Calculated properties

| formula | space group | system | theory | remark | result |
|---|---|---|---|---|---|
| Ag3SbTe4 | I-42m | - | r2SCAN+rVV10 | - | E$_{f}$ -0.01 eV/atom |
| Sn$_{2}$Te$_{5}$ | C2/m, No. 12 | - | HSE06 with spin-orbit coupling | - | decrease in the HSE06 bandgap on including SOC 0.00 eV |
| (001) AgAsIn$_{2}$Te$_{2}$ surface | I$\bar{4}$m2, No. 119 | - | RPBE | relaxed again to a volume 9% larger than its try's | E$_{ads}$(H) from RPBE 1.58 eV |
| HfN$_{4}$Ti$_{3}$ | Cmmm, No. 65 | Se in dilute solid solution | DFT (r2SCAN) | - | enthalpy of solution of Se substituting for N 1.72 eV; enthalpy of solution of Se substituting for N at the solubility limit 3.59 eV; Se_N defect relaxation volume ΔV$_{rel}$ 15.3 Å3 |
| CaS$_{8}$Zr$_{4}$ | R$\bar{3}$m, No. 166 | - | hybrid DFT (HSE06) | - | calculated E$_{g}$ 0.00 eV |
| Ti2CrRh | P4/mmm | no spin | DFT (r2SCAN) | - | shear modulus G 78.5 GPa; Young modulus 208 GPa |
| Ba$_{2}$GeP$_{2}$ | P2$_{1}$/c, No. 14 | - | r2SCAN+rVV10 | - | E$_{f}$ -1.07 eV/atom |
| Ag$_{8}$Cu$_{8}$Ge$_{7}$Hg$_{8}$MnS$_{32}$ | I$\bar{4}$, No. 82 | - | DFT (r2SCAN) | - | volume 21.4 Å^3/atom |
| Gd$_{3}$In$_{5}$O$_{12}$ | Ia$\bar{3}$d, No. 230 | - | BEEF-vdW | - | volume 14.6 Å^3/atom |
| Tb2Ni2Zn | Immm | (011) surface, no spin | DFT-PBEsol | - | surface formation energy 1.37 J m-2 |
| Ba$_{4}$Cu$_{2}$O$_{9}$Sc$_{2}$ | Pmmm, No. 47 | - | DFT (r2SCAN) | - | shear modulus G 52 GPa; Young modulus 135 GPa |
| cubic GeTe | Fm-3m | neutral Te vacancy, Te-rich | r2SCAN+rVV10 | - | defect formation enthalpy ΔH$_{f}$ 2.55 eV |
| MoO$_{6}$Sc$_{2}$ | P321, No. 150 | - | r2SCAN+U | - | net magnetization 0.00 μB/atom |
| Tl2Ag2GeTe4 | Ibam | (001) surface | DFT (r2SCAN) | - | surface formation energy 0.16 J m-2 |
| AsGa$_{7}$Se$_{20}$ | Cm, No. 8 | - | rev-vdW-DF2 | - | volume 25.3 Å^3/atom |
| CoGdSi | P4/nmm, No. 129 | - | DFT (r2SCAN) | - | E$_{f}$ -0.67 eV/atom |
| KLaS4 | P4/nbm | - | derived from HSE06, and from the study of doping limits (r2SCAN+rVV10, against HSE06's band edges) | - | Fermi energy range ΔE$_{F}$ between the two doping limits 1.56 eV |
| AsBCa$_{3}$O$_{3}$ | P6$_{3}$/mmc, No. 194 | - | r2SCAN+rVV10 | - | E$_{f}$ -2.66 eV/atom |
| Fe$_{7}$Ge$_{3}$ | C2/m, No. 12 | - | DFT (r2SCAN) | - | volume 12.5 Å^3/atom |
| BN$_{3}$Zr$_{4}$ | Pm$\bar{3}$m, No. 221 | - | hybrid DFT (HSE06) | - | calculated E$_{g}$ 0.00 eV |
| (110) CaH$_{6}$RuY surface | F$\bar{4}$3m, No. 216 | - | DFT (r2SCAN) | - | surface formation energy 0.70 J m-2 |
| (01$\bar{1}$1) As$_{2}$NiTi surface | P$\bar{3}$m1, No. 164 | slab: large | DFT (r2SCAN) | - | energy of fluorine adsorption with the regularized-restored SCAN (r²SCAN) functional -1.318 eV |
| (010) As$_{4}$BaCsFe$_{4}$ surface | Cmmm, No. 65 | - | DFT (r2SCAN) | - | surface formation energy 0.51 J m-2 |
| (010) HgLi$_{2}$Se$_{4}$Si surface | Pmn2$_{1}$, No. 31 | - | r2SCAN+rVV10 | - | VBM depth below vacuum 5.91 eV |